Simulation summary

Q: What does r²SCAN+rVV10 with HSE06 band edges give for Fe on Zn's site in Cd2ZnSe2S (Cmc21) (in the growth that favours it most)?
A: The formation energy with Fermi level in mid gap is 0.24 eV.